Within rev-vdW-DF2 on r2SCAN+rVV10 geometries, one Zn atom on free-standing graphene with a divacancy whose 4 rim atoms are replaced by N and O in turn (remark: not checked against measurements; a trap on the path costs more to leave; leaving the opening costs more; this method shows no barrier at that structure) is found to have a trans-sheet penetration energy barrier measured from the as-landed position of -0.03 eV.

The Lomer edge dislocation in BP (F-43m) (Burgers vector 1/2⟨110⟩, line along ⟨110⟩, glide plane (001), core structure: 5/7 ring, dipole array with cores 15 Å apart) was studied in HSE06 on r2SCAN geometries (remark: not checked against measurements; the crystal between the cell's cores is strongly sheared), where its total dislocation energy per unit length, core plus elastic, averaged over the B and P cores equals 1.997 eV/Å.

Mo((CH3)3CN)2(N(CH3)2)2 adsorbed on Mo(110) precovered with 14.3 Si per nm² (1.75 nm² cell) was studied in rev-vdW-DF2 (remark: an adsorbed state may be short-lived), where its adsorbate net charge from Bader charge analysis equals -0.46 e, its adsorption-induced work function shift Δφ equals -1.41 eV and its top harmonic vibrational frequency of the adsorbed species equals 3063 1/cm.

the product complex of the gas-phase reaction Hf(CH3O)3Cp + SiF(OH)(OSiH3)2 → Hf(OSiF(OSiH3)2)(CH3O)2Cp + CH3OH (singlet; second reactant: a molecular model of a silanol beside a fluoride; surface modeled: silica) was studied in ωB97X-D3(BJ), where its entropy with respect to the infinitely separated reactants (298 K, 1 bar) equals -264.7 J/(mol K) and its q_Hirshfeld (first reactant fragment) equals 0.26 e.

An F atom (bonded to Si of the surface) of reacted XeF2 (split into FXe (on O) and F (on Si)) on dried amorphous SiO2 surface with strained, exposed Si and a free OH density of 1.4 nm⁻² (coverage 0.69 per nm²) was studied in PBEsol ΔSCF on r2SCAN+rVV10 geometries (remark: not checked against measurements; one small patch, and a learned potential made the glass; the surface is metastable, as it has a lower form; other products may be lower), where its F 1s core-electron binding energy shift (ΔCEBE) relative to F bound to Xe in an isolated XeF2 molecule equals 1.28 eV.

Within rev-vdW-DF2, the cyclo-CCHCHCCHCH adsorption structure on W(110) is found to have an adsorbate net charge from Bader charge analysis of -1.57 e, a change in work function due to adsorption of one adsorbate per 1.14 nm² of -0.47 eV and a top harmonic vibrational frequency of the adsorbed species of 3057 1/cm.

Within scalar-relativistic MP2, a free pair of neutral sodium and bismuth atoms (lowest electronic state found, relative to the separate atoms) (remark: not checked against measurements; lacks spin-orbit coupling, which matters here) is found to have a pair potential V(r) at r = 0.9 Å of 191.7 eV, a pair potential V(r) at r = 1 Å of 122.6 eV, a pair potential V(r) at r = 1.1 Å of 79.20 eV, a pair potential V(r) at r = 1.2 Å of 52.09 eV, a pair potential V(r) at r = 1.3 Å of 34.98 eV and a pair potential V(r) at r = 1.4 Å of 23.99 eV.

A Zn atom (bonded to 5 O; 3.42 Å from the defect) at interstitial H (charge -1; as H on metal; nearest metals Zn at 1.6 Å, In at 2.1 Å, Zn at 2.6 Å, Zn at 3.2 Å and Zn at 3.2 Å) in a-In-Zn-O (cation ratio In:Zn = 1:5) was studied in r2SCAN meta-GGA (remark: not checked against measurements; a learned potential made the glass; usually not the lowest form at this charge; without the cell's charged background, about 0.2 eV higher per unit of positive charge; with the core hole its sign may differ), where its initial-state Zn 1s core-level binding energy shift relative to the Zn average in the defect-free film equals 0.04 eV and its initial-state Zn 1s core-level binding energy shift relative to the same atom in the defect-free structure equals -0.11 eV.